Simulation summary

According to optB88-vdW//r2SCAN+rVV10, the reaction C6H11* + H2O → C6H12O + H* at a full inhibitor layer of 3-hexyne (bound by hexyne + H* → C6H11*; 2.8 per nm²) on Cu2O(100) slab with 5.6 bridge-bonded OH per nm² (native Cu oxide model) (supercell area of 1.43 nm²) (remark: r2SCAN+rVV10 missed its lab check on layers' densities and losses) has a reaction energy (from the separated reactants to the adsorbed products) of -0.62 eV, a reaction energy (from the separated reactants to the separated products) of 1.58 eV, a reaction energy (from the separated reactants to the separated products, with the surface annealed) of 0.59 eV and a desorption energy of the gaseous product of 2.20 eV.
At the r2SCAN on r2SCAN+rVV10 geometries level, the reaction Si-N + HCl → Si-Cl + H-N of one molecule with one Si-N bond in SiOCN glass (H atomic fraction 11%, model stoichiometry Si40O40N18C10H14) (mean from a sample of 3 typical bonds) (remark: the same calculation in r2SCAN+rVV10 missed its lab check on reaction energies; the glass is a bond-switching model; many such bonds gave no path; at some sites the attacked bond doesn't fully break) shows a reaction energy (from the free gas and the empty glass, negative if favourable) of 1.24 eV.